Crystal	Symmetry	Case	Theory	Result
AlGa3PAs3	#25	+1.5% axial strain in the [100] direction	HSE06	longest Ga bond length in the first coordination shell 2.464 Å; average transverse strain -0.327 %
InLi2Ce	#123	strained +3% in shear between [001] and [100]	PET-OMat-S (machine-learned potential)	energy difference ΔE with respect to the unstrained lattice 1.947 meV per atom; σ_shear 0.925 GPa
Zn2Rh3	#166	-	PBEsol	enthalpy of formation -0.08 eV per atom
Pt3OsY2Si4	#115	(001) in-plane biaxial strain of -2.4%	PET-OMat-S (machine-learned potential)	energy difference ΔE with respect to the unstrained lattice 13.30 meV per atom; ⟨σ∥⟩ (tension positive) -5.361 GPa